{"formula": "[Mn(C5H7O2)(H2O)4]⁺(aq)", "case": "octahedral, sextet, ligand bound by 2 carbonyl O; ligand, in any protonation state: acetylacetonate", "xc": "B3LYP-D4/C-PCM with 12 explicit outer waters", "mean bond length from Mn to the ligand's carbonyl O [Å]": 2.138, "average Mn–OH₂ bond length [Å]": 2.248, "hydrogen-bond number NHB (donor: solute, acceptor: outer waters)": 8, "number of HOH···solute hydrogen bonds from the outer waters": 4}